Formula, Space group, System, Theory, Remark, Surface energy γ [J m-2]
Co2AgCu, R3m, "(11-20) surface, 5.2 Å film", PBEsol, -, 1.82
WCo8, I4/mmm, "(001) surface, 5.2 Å film", r2SCAN, doubtful: it includes the strain energy of another functional's geometry, 2.54
monoclinic CuCdGaS3, Cm, "(010) surface plane, slab thickness = 7.7 Å", PBEsol, -, 0.44
La2Mn2CGe2, C2/m, "(010) surface, 4.1 Å film", PBEsol, -, 1.67
monoclinic RuCu5, C2/m, "(100) surface plane, slab thickness = 3.8 Å", HSE06, doubtful: it includes the strain energy of another functional's geometry, 1.53
La3Pt2In3, P-62m, "(10-10) surface, 20.2 Å film", optPBE-vdW, doubtful: it includes the strain energy of another functional's geometry, 1.14
hexagonal VNbCSn, P-6m2, "(11-20) surface plane, slab thickness = 6.3 Å", HSE06, doubtful: it includes the strain energy of another functional's geometry, 2.07
orthorhombic CuPSe, Pnma, "(001) surface plane, slab thickness = 5.4 Å", MACE-MPA-0 (machine-learned potential), -, 0.76
tetragonal BaRhPtIn2, P4/nmm, "(100) surface plane, slab thickness = 7.0 Å", HISS+SOC, doubtful: it includes the strain energy of another functional's geometry, 0.91
orthorhombic FeNi2, Cmcm, "(001) surface plane, slab thickness = 8.7 Å", EAM (force field), -, 1.84
Rb2CdSnTe4, I-42m, "(100) surface, 4.4 Å film", r2SCAN, -, 0.20
tetragonal Ti2Ru3Al, P4/mmm, "(110) surface plane, slab thickness = 8.6 Å", LDA, doubtful: it includes the strain energy of another functional's geometry, 2.86
LaPdIn2, Cmcm, "(001) surface, 18.7 Å film", r2SCAN+D3(BJ)+SOC, doubtful: it includes the strain energy of another functional's geometry, 1.29
FeRhCo2, I-4m2, "(100) surface, 3.6 Å film", PET-OMat-S (machine-learned potential), -, 2.29
monoclinic BiMnSe3, P2_1/m, "(010) surface plane, slab thickness = 7.3 Å", r2SCAN, doubtful: it includes the strain energy of another functional's geometry, 0.32
orthorhombic W2Si3Ge, Amm2, "(010) surface plane, slab thickness = 9.1 Å", PBEsol, -, 2.35
LiMnIrO6, P312, "(11-20) surface, 10.0 Å film", PET-OMat-S (machine-learned potential), -, 0.53
trigonal Sc2AuGa3, P3m1, "(11-20) surface plane, slab thickness = 10.8 Å", AM05, doubtful: it includes the strain energy of another functional's geometry, 1.54
tetragonal TaNi, P4/nmm, "(001) surface plane, slab thickness = 17.3 Å", PBEsol, -, 3.51
monoclinic LaHfNbN3, P2_1/m, "(100) surface plane, slab thickness = 11.1 Å", HSE03, doubtful: it includes the strain energy of another functional's geometry, 2.19
orthorhombic Cd2HgTe3, Cmc2_1, "(100) surface plane, slab thickness = 13.8 Å", rev-vdW-DF2, doubtful: it includes the strain energy of another functional's geometry, 0.29
tetragonal TaIr, I4_1/amd, "(101) surface plane, slab thickness = 10.6 Å", r2SCAN, -, 3.21
tetragonal TiNb2Ru3, P4/mmm, "(101) surface plane, slab thickness = 11.6 Å", r2SCAN, -, 2.58
tetragonal Cs2MnF2Cl4, I4/mmm, "(100) surface plane, slab thickness = 6.9 Å", PET-OMat-S (machine-learned potential), -, 0.07